Simulation summary

Cd4S3Se (Pmmm) by SOGGA11 -> Voigt–Reuss–Hill shear modulus 36.97 GPa, VRH-averaged elastic modulus E 95.91 GPa, Poisson's ratio (Hill) 0.297, isotropic aggregate VP 4.554 km s⁻¹, isotropic aggregate VS 2.446 km s⁻¹, Debye temperature from elastic constants 294.8 K
ZrSiP2 (P1), Te substituting for P (next to 1 Si), 1 in 14 by BEEF-vdW -> electronic density of states near the Fermi level (within about 0.4 eV) 0.233 states/eV per atom
CuBO2 (I-42d), (1 1 0) slab, slab thickness = 9.1 Å by HSE06 -> calculated smallest valence-to-conduction band gap at the same k-point 3.295 eV
wurtzite MgTe, Li_Mg, doped with 5.56% lithium by PBEsol -> lattice parameter a 4.552 angstrom, unit-cell parameter c 7.405 angstrom, average nearest-neighbor distance at the 4-coordinate dopant site 2.732 angstrom, relative change in volume per atom -0.563 %
Y6BiO12 (R-3), N_O (4-fold site), doped with 4.17% nitrogen by r2SCAN+D3(BJ)+SOC -> electronic density of states near the Fermi level (within about 0.4 eV) 0.077 states/eV per atom
Mg5La2Y (I4/mmm), (1 1 0) slab, slab thickness = 12.9 Å by HSE06 -> electronic density of states near the Fermi level (within about 0.2 eV) 0.773 states/eV per atom
BaPtCu (P-6m2), Ni_Pt, 1/8 substitution by r2SCAN -> substitutional energy 1.88 eV
VPt2Pd6 (Fmmm), Cu_Pt, 1/6 substitution by HSE06 -> electronic density of states near the Fermi level (within about 0.4 eV) 0.604 states/eV per atom
Ca2SnO4 (I4/mmm) by PBEsol0 -> calculated band gap 5.23 eV [experimental value: Ca2SnO4 (Pbam): band gap 5.05 eV]
TaNb4CN4 (I4mm), (1 1 0) slab, slab thickness = 4.4 Å by HSEsol -> electronic density of states near the Fermi level (within about 0.2 eV) 0.336 states/eV per atom
6R-TaS2, Pb_Ta (site 2 of 2), 1/8 substitution by r2SCAN+rVV10 (remark: doubtful) -> unit-cell parameter c 36.02 angstrom
NiCu4Al2 (R3m), (11-20) slab, slab thickness = 6.6 Å by r2SCAN -> ⟨dNN⟩ 2.428 angstrom, separation of the film's two opposite outermost atomic planes 5.656 angstrom, shortest nearest-neighbor distance 2.314 angstrom
BaAu3Si (P21/m), As_Si, 1/6 substitution by MACE-MPA-0 (machine-learned potential) -> substitutional energy 0.19 eV
Au3InSnBi (R3), H_i^{0}, 24-atom supercell, referenced to the pure elements by TM (remark: doubtful: it includes the strain energy of another functional's geometry) -> E_form 0.72 eV
Rb3O4F (I4/mmm) by HSEsol -> calculated band gap 0.00 eV
HfTaSi (I4/mmm), (0 0 1) slab, slab thickness = 14.5 Å by HSEsol (remark: doubtful: it includes the strain energy of another functional's geometry) -> surface energy per unit area 2.19 J/m^2
Hf2TiSe4Te2 (Cm) by rVV10 -> incompressibility 32 GPa
V2Co3NiSi6 (R3m), v_Si^{0} (site 3 of 6), 36-atom supercell, referenced to the pure elements by BEEF-vdW (remark: doubtful: it includes the strain energy of another functional's geometry) -> E_form 2.71 eV
RuCo2Ni2Al5 (Amm2), (010) surface, 4.0 Å film by PBEsol -> electronic density of states near the Fermi level (within about 0.2 eV) 0.909 states/eV per atom, spin polarisation near the Fermi level -26.00 %, largest atomic spin magnetic moment 1.275 μ_B
CoCu2 (Fm-3m), (111) surface, 12.5 Å film by PBEsol -> magnetic moment per atom 0.55 μB per atom
Sr2LaF8 (Immm) by PET-MAD-S 1.6 (machine-learned potential) -> formation enthalpy -3.96 eV/atom
Ba3CuIn (C2/m) by HSE06 -> calculated band gap 0.00 eV
LaScCu4 (P6/mmm) by r2SCAN -> V/N 18.0 Å^3/atom
CdHg2Zn3Te6 (Pm), neutral Cd-on-Hg antisite (site 1 of 2), 24-atom cell, from the pure elements by r2SCAN -> E_form -0.74 eV